Calculated properties

tetragonal Sr2HgMoO6 in I4/m by WC → calculated smallest valence-to-conduction band gap at the same k-point 1.498 eV
tetragonal BaLaS2F in P4/nmm, -1% equibiaxial strain in (100) by optB86b-vdW → calculated smallest valence-to-conduction band gap at the same k-point 0.541 eV